DFT results

gas-phase reaction Co(iPr-amd)2 → Co(iPr-amd)(CH3) + CH3CH(CH3)NC(CH3)NCHCH3, iPr-amd: N,N'-diisopropylacetamidinate
functional: ωB97M-V//PBE0-D3(BJ)
remark: this method missed its lab check on main-group barriers; the saddle lies below the separated products
activation enthalpy at 298 K (one step): 213.2 kJ/mol

gas-phase reaction Al(CH3)ClI → AlI + CH3Cl
functional: RPBE//PBE0-D3(BJ)
remark: the same calculation in ωB97M-V missed its lab check on main-group barriers
activation enthalpy at 298 K (one step): 373.6 kJ/mol

gas-phase reaction SiH2(NMe2)2 + HF → SiH2F(NMe2) + HNMe2
functional: r²SCAN-D4//PBE0-D3(BJ)
remark: not checked against measurements; the barrier from the reactants' complex may be much higher
activation enthalpy at 298 K (one step, from separated reactants): -8.0 kJ/mol

gas-phase reaction As(OtBu)3 → As(OH)(OtBu)2 + Me2C=CH2
functional: PBE0-D3(BJ)
remark: not checked against measurements
activation enthalpy at 298 K (one step): 209.4 kJ/mol
activation entropy at 298 K and 1 bar (one step): 18 J/(mol K)

gas-phase reaction SeH(iBu) → SeH2 + Me2C=CH2
functional: CCSD(T)//PBE0-D3(BJ)
remark: not checked against measurements
activation enthalpy at 298 K (one step): 268.2 kJ/mol

gas-phase protolysis Cu(acac)2 + HI → Cu(acac)I + Hacac, Hacac: acetylacetone (enol), acac: acetylacetonate
functional: r²SCAN-D4//ωB97X-D3(BJ)
remark: the same calculation in ωB97M-V missed its lab check on activation energies
activation enthalpy at 298 K (from separated reactants, doublet path): -12.7 kJ/mol

gas-phase reaction MoOCl4 + Si(OH)(CH3)(OSiH3)2 → Mo(OSi(CH3)(OSiH3)2)(OH)Cl4, second reactant: a molecular model of a silanol beside a methyl; surface modeled: a low-k organosilicate
functional: ωB97M-V//ωB97X-D3(BJ) (ωB97X-V for some structures)
remark: not checked against measurements
activation enthalpy at 298 K (from separated reactants, singlet path): 94.5 kJ/mol

gas-phase conversion of ZrCl4 to Zr(SiHCl2)Cl3 via silylation by SiH2Cl2 with release of HCl
functional: CCSD(T)//ωB97X-D3(BJ)
remark: not checked against measurements; its basis overbinds saddles with such heavy atoms, so the barrier is probably too low
activation enthalpy at 298 K (from separated reactants, singlet path): 191.5 kJ/mol